DFT results

At the PBEsol level, Pd$_3$Ti$_2$(001) surface [No. 63] (thickness t = 4.6 Å) (remark: doubtful: the cells may differ in a second way, such as a distortion that only some of them made, so their differences needn't come from the stated change) shows a work function of 4.4 eV.

According to LDA, a film with its surfaces parallel to the (11$\bar{2}$0) planes of Bi (thickness ≈ 12 Å, Sb substituted for the outermost Bi) has a work function of 4.7 eV.